Simulation summary

Crystal; Space group; System; Theory; Remark; Result
Ni3In2Bi; P6/mmm, no. 191; -; r2SCAN meta-GGA; without LO-TO splitting; highest zone-center phonon frequency 228 cm-1
TiGaB; P-6m2, no. 187; -; PBEsol+DMFT; -; "largest lasting moment of a d shell in the paramagnet 0.000 μB; largest instantaneous moment of a d shell 1.607 μB; mass enhancement of the quasiparticles 1.131"
ZnAl2GeN4; I-42m, no. 121; -; DFT (PBEsol); -; formation energy -0.88 eV/atom
Cu2CoCrO4; C2/m, no. 12; ε_biax = -1.2% in the (001) plane; HSE06 hybrid DFT; -; net magnetic moment 0.00 μB/atom
Mg4PdCu; I422, no. 97; -; PET-OMat-S (machine-learned potential); -; formation energy -0.33 eV/atom
TiTa3Nb2C3; P3m1; -; OFR2; -; formation energy -0.66 eV/atom
Mn2Ge; P6_3/mmc, no. 194; +4.5% [0001]/[11-20] shear strain; r2SCAN meta-GGA; -; net magnetic moment 2.14 μB/atom
VHf2MoC4; Pmmm, no. 47; -; DFT (PBEsol); -; bulk modulus 282 GPa
Sn3SSe5; R3; -; MACE-MPA-0+D3(BJ) (machine-learned potential); without LO-TO splitting; highest zone-center phonon frequency 270 cm-1
Bi2OS2; P4/nmm, no. 129; ε_biax = +3% in the (001) plane; HSE06+D3; -; lowest optical phonon at the zone centre (negative if imaginary) -104.3 cm⁻¹
PbNbO3; Pm-3m, no. 221; -; DFT-LDA; -; Poisson's ratio (Hill average) 0.408
Hf2Sn; Cmmm, no. 65; ε_biax = -1% in the (100) plane; r2SCAN meta-GGA; -; "lattice constant a 4.526 Å; lattice constant b 14.02 Å; lattice constant c 4.033 Å; density 12.34 g/cm³; mean distance to the nearest neighbour 3.005 Å; shortest distance from Hf to its first shell of neighbours 2.973 Å"